| crystal | space group | case | theory | remark | result |
|---|---|---|---|---|---|
| clean Ru(0001) | - | O atom (in CO; bonded to C; one of 2 alike) of reacted Cr(CO)6 (split into C4CrO4 (on Ru) and 2 × CO (on Ru)), surface coverage 0.99 nm⁻² | PBEsol ΔSCF on r2SCAN+rVV10 geometries | not checked against measurements; other products may be lower | O 1s CLS vs. C-bonded O in gas-phase Cr(CO)6 (WF of the adsorbate-free surface added) -4.35 eV |
| aqueous reaction with reactants NH3 and Si(OH)2(OSiH3)2 and products Si(OH)2(NH2)(OSiH3) and SiH3(OH) | - | undissociated solutes at 1 mol L⁻¹ in pure water, no explicit solvent molecules | ωB97M-V/C-PCM//B3LYP-D4 | checked against only a few measurements | ΔG at 25 °C 56.2 kJ/mol |
| adsorbate-free Si(001)-(2×1) strained biaxially by +3.0% in the surface plane | - | reaction Ge2H6(g) → GeH3* + GeH3* (dissociative adsorption; the two halves go to facing atoms of two dimer rows) at whichever two nearby dimer atoms give the lowest path (bare Si and bare Si), 2.51 nm² surface cell | HSE06-D3(BJ)//r2SCAN+rVV10 | not checked against measurements | precursor-state adsorption energy before reaction (negative = bound) -0.90 eV; E(product, best site found) − E(separated reactants) -2.75 eV |
| O-site Cl in amorphous In-Ga mixed oxide ([In]:[Ga] = 1:1) | - | oxygen position formerly bound to one gallium (2.02 Å) and three indium atoms (2.09, 2.17, 2.33 Å) | DD-PBE0 | a learned potential made the glass; not checked against measurements; one site in one model; the ion has left its site, so it's more like an interstitial near a neutral vacancy | transition level ε(+1/−1) measured down from the CBM 0.28 eV |
| COH_ads on tungsten (110) | - | - | rev-vdW-DF2 | this method missed its lab check | formation energy w.r.t. CH4(g) + H2O(g) + H2(g) 0.67 eV |
| CH2I + H⁺ + 2e⁻ channel in the electron ionization of gas-phase CH3I | - | - | r2SCAN-D4//ωB97X-D3(BJ) | - | 0 K thermochemical threshold energy 17.67 eV |
| Mo3Si (trimolybdenum silicide) | Pm-3n, no. 223 | freestanding 0.67 nm thick membrane with (100) surface orientation, made, 5-layer slab, Mo/Si-terminated on both sides | PBEsol on rescaled r2SCAN geometries | not checked against measurements | E − E_bulk per atom (0 K, μ of excess atoms set to that of diamond-cubic Si) 0.701 eV per atom; surface energy per nominal area at 0 K (excess atoms referenced to diamond-cubic Si) 2.62 J/m2 |
| amorphous Si3N4 with 4.3 NH2 and 4.3 NH per nm² | - | reaction Ru(tmm)(CO)3 → RuC7H6O3(NH2)* (in which the surface's Si-N bond parts, with what it took from the surface in brackets; Ru(tmm)(CO)3 = tricarbonyl(trimethylenemethane)ruthenium), 1.16 nm² cell, gas at 10 Pa | transition-state theory on ωB97M-V//r2SCAN+rVV10 | r2SCAN+rVV10 missed its lab check on sticking probabilities; its edge-sharing tetrahedra may be unusually reactive; one patch of a glass that a learned potential made; the slab has a lower form; with estimated vibrations | log10 k_fwd (k_fwd in s⁻¹, adsorbed reactant) at 250 °C -5.7 |
| Cu_Ni defect 0.5 Å beneath the Ni/Si-terminated (111) surface of NiSi | - | lattice constants ordered b < a < c | RPBE on rescaled rev-vdW-DF2 geometries | the same calculation in rev-vdW-DF2 missed its lab check on pure metals | reaction energy for substituting Cu for Ni, consuming solid Cu and forming ferromagnetic solid Ni 0.70 eV; segregation energy relative to the equivalent site 4.0 Å below the surface (negative if this site is favored) -0.52 eV |
| Ge(100)-(2×1), with one Cl on each dimer atom | - | etch step (*Ge)2(*GeCl)GeCl + H2O(g) → (*Ge)2GeCl(OH) + *GeHCl (H2O breaking the Ge-Ge dimer bond), 1.28 nm² cell | transition-state theory on rev-vdW-DF2//r2SCAN+rVV10 | r2SCAN+rVV10 missed its lab check on barriers | log10 of the elementary-step rate per free surface site in s⁻¹ from the gas at p = 1 Torr and T = 25 °C -11.3; log10 of the elementary-step rate per free surface site in s⁻¹ from the gas at p = 1 Torr and T = 250 °C -5.7; log10 of the elementary-step rate per free surface site in s⁻¹ from the gas at p = 1 Torr and T = 600 °C -2.6; log10 of the elementary-step rate constant in s⁻¹ from the adsorbed state at T = 25 °C -6.3; log10 of the elementary-step rate constant in s⁻¹ from the adsorbed state at T = 250 °C 1.4; log10 of the elementary-step rate constant in s⁻¹ from the adsorbed state at T = 600 °C 5.5 |
| near-interface N vacancy in Si3N4/Si(001) | - | 3-coordinated site (all Si) in amorphous Si3N4, 3.7 Å away from interface 1 | r2SCAN | one site in one model; shallow levels aren't counted | stable defect charge at EF − EV = 0, with EV that of Si 1 e; most stable charge state for a Fermi level at the Si conduction-band edge -1 e |
| SiBr2_ads on molybdenum (110) | - | - | rev-vdW-DF2 | this method missed its lab check; some starts fell apart, so it may be short-lived | adsorption energy (negative values indicate binding) -3.29 eV; formation energy w.r.t. HBr(g) + SiH4(g) + H2(g) -3.51 eV |
| amorphous HfO2 with 6.7 OH per nm² | - | reaction C6H11O* + H* → C6H12O at a full inhibitor layer of 3-hexyne (bound by hexyne + H* → C6H11*; 2.5 per nm²), 1.19 nm² cell | rev-vdW-DF2//r2SCAN+rVV10 | r2SCAN+rVV10 missed its lab check on layers' densities and losses; one patch of a glass that a learned potential made | activation energy (E_act) 0.58 eV; reaction energy with products adsorbed 0.39 eV; E_rxn, separated final state 1.46 eV; byproduct desorption energy, E_des 1.07 eV |
| Mo(NH)Br3* → Mo(NH)Br2* + Br* on the Mo/N-terminated β-Mo2N(001) surface | - | - | r2SCAN+rVV10//rev-vdW-DF2 | the same calculation in rev-vdW-DF2 missed its lab check; the program warned about an electronic state | activation barrier relative to the adsorbed reactant 0.24 eV |
| charge-compensated Sb-doped tetragonal Hf0.5Zr0.5O2 (P42/nmc) with Sb on 18.8% of cation sites and vacancies on 4.69% of O sites | - | stress-free, Hf13Zr13Sb6O61 SQS supercell, one configuration | HSE06 on r2SCAN+rVV10 geometries | not checked against measurements; the tetragonal cell is distorted, and is tetragonal only on average | energy of the highest filled state with respect to the polar Pca2_1 phase's, with the anions as the alignment reference -0.04 eV; ΔE_CBM vs polar Pca21 phase (anion alignment) 0.34 eV |
| atomic Cl adsorbed on hydroxylated MgO(111), with 13.1 bridging OH per nm² | - | coverage of 1.09 nm⁻² | r2SCAN+rVV10 | not checked against measurements; the gap nearly closes, so it's sensitive to the cell and method | E_ads (negative for stable adsorption) -1.36 eV; adsorption energy with respect to 1/2 Cl2(g) -0.05 eV |
| low-density non-crystalline InGaZnO4 (mass density 5.24 g/cm³) | - | O atom (bonded to 1 Ga and 2 Zn; 3.31 Å from the defect) at an O vacancy (charge +2; the missing O was bonded to 1 In and 2 Zn; nearest metals Zn at 2.2 Å, In at 2.4 Å, Zn at 3.0 Å, Ga at 3.1 Å and Ga at 3.2 Å) | r2SCAN | not checked against measurements; a learned potential made the glass; without the cell's charged background, about 0.2 eV higher per unit of positive charge; with the core hole its sign may differ | O 1s BE shift (initial state only) vs. mean O BE of the defect-free film 0.80 eV; O 1s binding energy shift in the initial-state approximation, relative to the same atom without the defect 0.75 eV |
| non-crystalline Ga-Zn oxide of metal composition Ga:Zn = 5:1 | - | H atom (neighbours Ga at 1.68 Å (which has 2 O), Ga at 1.74 Å (4 O); nearest O at 2.52 and 2.67 Å) at an O vacancy holding one H (charge 0; as H on metal; the missing O was bonded to 3 Ga; nearest metals Ga at 1.6 Å, Ga at 1.8 Å, Ga at 2.3 Å, Ga at 3.4 Å and Ga at 3.5 Å) | HSE06 on r2SCAN geometries | not checked against measurements; a learned potential made the glass; this form is never the stable one in HSE06 | ¹H isotropic hyperfine coupling constant 138 MHz; ¹H hyperfine coupling tensor principal component (smallest in magnitude) 132 MHz; ¹H A-tensor principal value (middle by absolute value) 136 MHz; strongest principal hyperfine coupling to the hydrogen-1 nucleus 146 MHz |
| amorphous In-Ga-Zn oxide (In:Ga:Zn = 1:1:2) | - | O atom (bonded to 1 In and 3 Zn; 3.49 Å from the defect) at an O vacancy holding one H (charge -1; as H on metal; the missing O was bonded to 1 Ga and 2 Zn; nearest metals Zn at 1.6 Å, Zn at 1.9 Å, Ga at 2.0 Å, Zn at 2.9 Å and Ga at 3.3 Å) | r2SCAN | such values missed their lab check; a learned potential made the glass; it may ionize in a larger cell; metals trap two of the electrons, and in HSE06 such forms are almost never as stable as charge +1 | C_Q (e²qQ/h) of ¹⁷O -3.00 MHz; asymmetry parameter η of the electric field gradient tensor 0.77 |
| gas-phase dissociation CH2=CF⁺ → C2HF + H⁺ | - | parent molecule: 1-fluorovinyl radical | ωB97M-V//ωB97X-D3(BJ) | not checked against measurements | dissociation energy at 0 K 6.97 eV |
| clean Cu(111) | - | trichloro(cyclopentadienyl)hafnium adsorbed on a full inhibitor layer of aniline (bound by aniline → C6H6N* + ½ H2; 5.4 per nm²), less one molecule per cell,, 1.48 nm² supercell | rev-vdW-DF2//r2SCAN+rVV10 | not checked against measurements | ΔE_ads for the molecularly adsorbed state (negative = stable) -0.52 eV |
| Pt on free-standing 1L h-BN with a V_B whose 3 under-coordinated rim atoms are replaced by O | - | - | RPBE on r2SCAN+rVV10 geometries | the same calculation in r2SCAN+rVV10 missed its lab check | binding energy at the global-minimum site with respect to the free atom, positive if bound 1.09 eV; saddle-point energy for passing through, measured from the free-atom limit 1.13 eV; ΔE at the most stable site, relative to an adatom on the defect-free sheet -0.06 eV; transition-state energy for passing through the sheet, relative to an adatom on the pristine sheet 2.16 eV |
| (001)-oriented polar orthorhombic HfO2 (space group Pca2_1) between short-circuited (111)-oriented palladium electrodes | - | single-domain film of 8 cation layers, sharp interfaces, fcc Pd electrodes strained to the film lattice, P relative to cubic fluorite | TASK on r2SCAN+rVV10 geometries | not checked against measurements; the electrode is strained by up to 5.3%; an electrode reconstructed | E⊥ in the film (normal to the film plane, negative if opposing P) 2.6 MV/cm |
| bare monoclinic ZrO2(-111) | - | reaction Zr(CF3COO)* + CF3COOH(g) → Zr(CF3COO)2* + H* (on O) at a top Zr atom (originally bonded to 6 O), 1.33 nm² cell | ωB97M-V//r2SCAN+rVV10 | not checked against measurements; a state may be metastable | reaction energy for uptake of the ligand -2.35 eV |